{"formula": "HfV₃O₆ (hafnium vanadium oxide)", "sg": "R3̄", "case": "-0.8% equibiaxial strain in (0001)", "xc": "HSE06 hybrid DFT", "calculated band gap Eg [eV]": 2.37}
{"formula": "C₄H₄FN₃O", "sg": "P2₁/c", "case": "pressure: 4 GPa", "xc": "SCAN", "calculated band gap Eg [eV]": 3.31}
{"formula": "Mg2Pt4B", "sg": "Cmmm", "case": "at 6 GPa", "xc": "HSE06 hybrid DFT", "calculated band gap Eg [eV]": 0.00}
{"formula": "ZnAl₄As₄S", "sg": "R3m", "xc": "GW (G0W0@r²SCAN)", "calculated band gap Eg [eV]": 2.24}
{"formula": "CdPtF₆ (cadmium platinum fluoride)", "sg": "P3̄1c", "xc": "DFT-LDA", "calculated band gap Eg [eV]": 2.02}
{"formula": "FrRb2Ag3Sb2", "sg": "R-3m", "xc": "HSE06 hybrid DFT", "calculated band gap Eg [eV]": 1.76}
{"formula": "C₆H₁₄N₂Te₁₀", "sg": "P1̄", "xc": "r²SCAN+D4", "calculated band gap Eg [eV]": 1.03}
{"formula": "CdMg₃O₄ (cadmium magnesium oxide)", "sg": "Pmm2", "xc": "HSE06 hybrid DFT", "calculated band gap Eg [eV]": 3.29}